{"compound": "gas-phase reaction AlH(CH3)F → Al(CH2)F + H2", "method": "optB88-vdW//PBE0-D3(BJ)", "remark": "not checked against measurements", "ΔrH(298 K) [kJ mol⁻¹]": 281.1}
{"compound": "gas-phase reaction Nb(NMe2)5 + SiH4 → NbH(NMe2)4 + SiH3(NMe2)", "method": "ωB97M-V//PBE0-D3(BJ)", "remark": "not checked against measurements", "ΔH_rxn at 298 K [kJ mol⁻¹]": 14.5, "free energy change ΔG for the reaction at 298 K, 1 bar [kJ mol⁻¹]": -6, "free energy change ΔG for the reaction at 500 K, 1 bar [kJ mol⁻¹]": -19, "free energy change ΔG for the reaction at 700 K, 1 bar [kJ mol⁻¹]": -31}
{"compound": "gas-phase reaction ZnH(hmds) → Zn + SiMe3(NHSiMe3)", "system": "hmds: bis(trimethylsilyl)amido", "method": "ωB97M(2)//PBE0-D3(BJ)", "remark": "not checked against measurements", "ΔH_rxn at 298 K [kJ mol⁻¹]": 38.0}
{"compound": "the gas-phase oxidative addition CoCp(CO) + CH4 → CoH(CH3)Cp(CO)", "method": "PW6B95-D3(BJ)//ωB97X-D3(BJ)", "remark": "the same calculation in ωB97M-V missed its lab check on transition metals' reaction enthalpies; a species has a lower, rearranged form; a species is a high-lying singlet, not what would really form", "ΔrH(298 K) [kJ mol⁻¹]": 73.8}
{"compound": "gas-phase reaction Y(NMe2)3 + H2O → Y(NMe2)2(OH) + HNMe2", "method": "PBE0-D3(BJ)", "remark": "not checked against measurements", "ΔH_rxn at 298 K [kJ mol⁻¹]": -72.0, "entropy of reaction at 298 K and 1 bar [J/(mol K)]": 28}
{"compound": "protolytic cleavage of a ligand from WCl5 by HN(CH3)2 yielding W(N(CH3)2)Cl4 and HCl in the gas phase", "method": "r²SCAN-D4//ωB97X-D3(BJ)", "remark": "the same calculation in ωB97M-V missed its lab check on transition metals' reaction enthalpies; strong spin-orbit coupling is left out", "ΔrH(298 K) [kJ mol⁻¹]": -28.3}
{"compound": "the gas-phase ligand exchange GeCl4 + Al(CH3)3 → GeCl3CH3 + Al(CH3)2Cl", "method": "PBE0-D3(BJ)//ωB97X-D3(BJ)", "remark": "not checked against measurements", "ΔrH(298 K) [kJ mol⁻¹]": -122.9}
{"compound": "gas-phase reaction Ir(EtCp)(C2H4)2 + NH3 → Ir(NH2)(C2H4)2 + EtCpH", "method": "ωB97M-V//PBE0-D3(BJ)", "remark": "not checked against measurements", "ΔH_rxn at 298 K [kJ mol⁻¹]": 232.6, "free energy change ΔG for the reaction at 298 K, 1 bar [kJ mol⁻¹]": 219, "free energy change ΔG for the reaction at 500 K, 1 bar [kJ mol⁻¹]": 210, "free energy change ΔG for the reaction at 700 K, 1 bar [kJ mol⁻¹]": 200}
{"compound": "the gas-phase reaction Rh(EtCp)(cod) + H2 → RhH(cod) + EtCpH", "system": "cod: 1,5-cyclooctadiene", "method": "ωB97M-V//PBE0-D3(BJ)", "remark": "not checked against measurements", "ΔH_rxn at 298 K [kJ mol⁻¹]": 209.9, "free energy change ΔG for the reaction at 298 K, 1 bar [kJ mol⁻¹]": 185, "free energy change ΔG for the reaction at 500 K, 1 bar [kJ mol⁻¹]": 167, "free energy change ΔG for the reaction at 700 K, 1 bar [kJ mol⁻¹]": 151}
{"compound": "gas-phase reaction HfCp2Cl2 + SiH3OH → Hf(OSiH3)Cp2Cl + HCl", "system": "second reactant: a molecular model of a lone silanol, in its smallest model; surface modeled: silica", "method": "PW6B95-D3(BJ)//ωB97X-D3(BJ)", "remark": "not checked against measurements", "ΔrH(298 K) [kJ mol⁻¹]": 14.1}
{"compound": "HfF4 + Zn(C2H5)2 → Hf(C2H5)F3 + Zn(C2H5)F (gas-phase ligand exchange)", "method": "r²SCAN-D4//ωB97X-D3(BJ)", "remark": "not checked against measurements", "ΔrH(298 K) [kJ mol⁻¹]": 99.1}
{"compound": "the gas-phase reaction SiMe2(NMe2)2 + NH3 → SiMe2(NH2)(NMe2) + HNMe2", "method": "CCSD(T)//PBE0-D3(BJ)", "remark": "not checked against measurements", "ΔH_rxn at 298 K [kJ mol⁻¹]": 4.6}